Computed values

tetragonal titanium aluminide (TiAl) (I4₁/amd)
functional: r2SCAN meta-GGA
nearest neighbours (Ti–Al): 2.72 Å

monoclinic intermetallic Cu₃Au₂Al₂ (C2/m)
functional: r2SCAN meta-GGA
volume: 14 Å³ per atom

triclinic LaMgFe₂O₆ (lanthanum magnesium iron oxide) (P1)
functional: r2SCAN+U
formation energy: -2.4 eV per atom

tetragonal intermetallic ScPt₅Zn₄ (P4/mmm)
functional: r2SCAN meta-GGA
electrons per atom (filled shells, Sc 3d): 1.9
band centre from the Fermi level (filled shells, Sc 3d): -3.10 eV
electrons per atom (filled shells, Pt 5d): 9.2
band centre from the Fermi level (filled shells, Pt 5d): -3.65 eV
electrons per atom (filled shells, Zn 3d): 10
band centre from the Fermi level (filled shells, Zn 3d): -7.53 eV

monoclinic intermetallic SrLaIn₂ (P2₁/m)
functional: r2SCAN meta-GGA
electrons per atom (filled shells, In 5p): 2.5
band centre from the Fermi level (filled shells, In 5p): -1.29 eV

monoclinic C₇H₅N₃OS (P2₁/c)
functional: r2SCAN+SOC
r2SCAN gap with the coupling: 2.62 eV

BaLaAgTe3 (Cmcm)
functional: r2SCAN+rVV10
mean Bader basin volume (Ag): 23.1 Å³
mean Bader basin volume (Ba): 28.9 Å³
mean Bader basin volume (La): 23.0 Å³
mean Bader basin volume (Te): 43.3 Å³

tetragonal ordered SrPt₂Sn₀.₅Si₁.₅ (P-4m2)
functional: r2SCAN meta-GGA
width of hyperbolic range: 0.00 eV
mean interband ε2 from 800 to 2500 nm: 37

rhombohedral RbK₂BiBr₆ (rubidium potassium bismuth bromide) (R3)
functional: r2SCAN shifted to the HSE06 gap+SOC
onset of direct absorption at 1 per μm: 3.44 eV
calculated onset above band gap: 0.02 eV
onset of direct absorption at 10 per μm: 3.44 eV
direct absorption at 589 nm: 0.00 per μm
efficiency of an ideal solar cell 0.5 μm thick by direct absorption: 1.5 %

monoclinic Na₃Sc₂UTe₆ (sodium scandium uranium telluride) (C2/m)
functional: HSE06 hybrid DFT
calculated least direct gap: 1.23 eV

orthorhombic Ag2 S2 Sb1 Se1 (Cmc2₁)
functional: r2SCAN+rVV10
plasma frequency: 1.32 eV
rms Fermi velocity: 2.00 ×10⁵ m/s
resistivity times mean free path: 62.3 ×10⁻¹⁶ Ω m²
lowest plasma frequency: 0.39 eV
highest plasma frequency: 2.13 eV
resistivity times mean free path along best axis: 25.5 ×10⁻¹⁶ Ω m²

monoclinic C1 Ge1 K1 O7 P1 (P2₁)
functional: r2SCAN meta-GGA
volume: 13 Å³ per atom